Mn₃Pt (P6₃/mmc)
functional: GGA-PBEsol
formation energy: -0.24 eV/atom

NaLa2RbTe4 (P2/m)
functional: B3LYP
calculated smallest direct gap: 2.791 eV
shear modulus (Hill average): 13.29 GPa
Young's modulus (Hill average): 33.62 GPa
Poisson's ratio (Hill average): 0.265
longitudinal speed of sound in a polycrystal: 3.007 km/s
transverse speed of sound in a polycrystal: 1.701 km/s

ordered ZnSe₀.₅Te₀.₅ (R3m)
functional: GGA-PBEsol
formation energy: -0.50 eV/atom

CuAg2C3N3S3 (Cm)
functional: SevenNet-0 (machine-learned potential)
formation energy: 0.15 eV/atom

MnPd₂PtO₆ (Cmmm)
functional: GGA-PBEsol
density of states within about 0.2 eV of the Fermi level: 0.402 states/eV per atom
spin polarisation near the Fermi level: -39.77 %
largest spin moment on one atom: 3.413 μB

Mg2Zn2HfSnO8 (C2/m)
functional: r²SCAN
density: 6.208 g/cm³
mean distance to the nearest neighbour: 2.017 Å
lattice constant a: 10.63 Å
lattice constant b: 6.020 Å
lattice constant c: 6.236 Å
β of the conventional cell: 125.9 °

Cd₂Zn₂SeS₃ (C2), on the lattice of Mg2Zn2SeS3
functional: r²SCAN
calculated band gap: 1.94 eV

Ta₂TiAl₉ (Fmmm)
functional: r²SCAN
phonon-limited resistivity at 300 K: 20.3 μΩ cm

TaAu (P4/nmm), +2.4% uniaxial strain along [100], other dimensions held
functional: HSE06
remark: without LO-TO splitting
highest zone-center phonon frequency: 176 cm-1

Ti6Mn4FeRu (I4/mmm)
functional: PBEsol+SOC
net magnetic moment: 0.17 μB/atom

KAgB2O4 (Cm)
functional: LDA
remark: doubtful
hole mass (harmonic mean over directions): 3.068 m_e

CaTiSb₂ (R3m)
functional: r²SCAN
density of states within about 0.2 eV of the Fermi level: 0.388 states/eV per atom
mean Fermi velocity: 3.921 10⁵ m/s

stannite-type copper zinc silicon sulfide
functional: vdW-DF2
elastic constant C13: 49.23 GPa
elastic constant C33: 87.92 GPa
elastic constant C44: 42.48 GPa
Poisson's ratio (Hill average): 0.286
longitudinal speed of sound in a polycrystal: 5.357 km/s
transverse speed of sound in a polycrystal: 2.932 km/s

copper aluminum oxide (CuAlO₂) (R3̄m)
functional: GAM
onset of strong absorption (10 per μm): 2.657 eV
reflectance at 589 nm: 18.51 %
refractive index at 589 nm: 2.483
extinction coefficient at 589 nm: 0.236
refractive index at 193 nm: 1.765
extinction coefficient at 193 nm: 0.655

NiAuAgIn (I4̄m2)
functional: LDA
density of states within about 0.2 eV of the Fermi level: 0.493 states/eV per atom
mean Fermi velocity: 6.757 10⁵ m/s

Mo₂Co₂PtNi (P4/mmm), on the lattice of Fe2Co2PtNi
functional: PET-OMat-S (machine-learned potential)
remark: without LO-TO splitting
highest zone-center phonon frequency: 250 cm-1

LaPdGaAl (R3m)
functional: r²SCAN
lattice constant a: 4.272 Å
lattice constant c: 16.53 Å
density: 6.522 g/cm³
mean distance to the nearest neighbour: 2.709 Å

Sr₂NbO₄ (I4/mmm), at 20 GPa
functional: r²SCAN+D3(BJ)
volume: 13.0 Å³/atom

InLuZn (P-62m), on the lattice of MgLuZn
functional: r²SCAN
remark: without LO-TO splitting
highest zone-center phonon frequency: 175 cm-1

CdGe2SeTe2 (P3m1)
functional: rVV10
remark: doubtful: the gap is so narrow that the bands may be inverted
hole mass (harmonic mean over directions): 0.341 m_e

ZnMoN2 (P63/mmc), +0.75% biaxial strain in the (10-10) plane
functional: HSE06
calculated band gap: 0.85 eV

Rb2Ga2SiGe (P-6m2), +2% biaxial strain in the (0001) plane
functional: HSE06
remark: without LO-TO splitting
highest zone-center phonon frequency: 330 cm-1

VGa (Cmcm)
functional: LDA
remark: doubtful: it includes the strain energy of another functional's geometry
formation energy: -0.15 eV/atom

Sr₂ScNbO₆ (R3̄)
functional: r²SCAN+D3(BJ)-ATM
formation energy: -3.47 eV/atom

Hf₂Mo (Cmcm)
functional: MACE-MPA-0 (machine-learned potential)
remark: without LO-TO splitting
highest zone-center phonon frequency: 149 cm-1

AuPS₂ (Cm), +0.8% uniaxial strain along [001]
functional: HSE06+D3
remark: without LO-TO splitting
highest zone-center phonon frequency: 694 cm-1

ordered Sn₀.₁Ge₀.₃Si₀.₆ (Imm2), -1.5% biaxial strain in the (100) plane
functional: GFN1-xTB (tight binding)
energy relative to the unstrained cell: 4.891 meV/atom
mean in-plane stress, positive in tension: -2.207 GPa

V₂Cu₃ (I4/mmm)
functional: GGA-PBEsol
lowest optical phonon at the zone centre (negative if imaginary): 118.0 cm⁻¹

BaMgAg₂V₂O₈ (P3̄), +0.75% uniaxial strain along [1-100]
functional: HSE06
calculated smallest direct gap: 4.679 eV
energy relative to the unstrained cell: 0.235 meV/atom
uniaxial stress, positive in tension: 0.750 GPa

TaIn₃ (I4/mmm)
functional: r²SCAN
volume: 20.7 Å³/atom

SrLa₂SnO₆ (R3), on the lattice of CaLa2SnO6
functional: HSE06
calculated smallest direct gap: 5.990 eV

RbO (Immm)
functional: rSCAN
calculated smallest direct gap: 2.349 eV